First-principles data

Compound  Theory  Remark  Maximum zone-center phonon frequency (no LO-TO splitting) [cm⁻¹]
half-Heusler CoZrAs  SevenNet-0 (machine-learned potential)  without LO-TO splitting  203